AgZn2AlO4 in I-42m by AFQMC on the volume (with the RPA's size correction) => AFQMC bulk modulus 134.2 GPa, AFQMC equilibrium volume 12.21 A^3/atom, auxiliary-field quantum Monte Carlo correction to the volume 0.8 %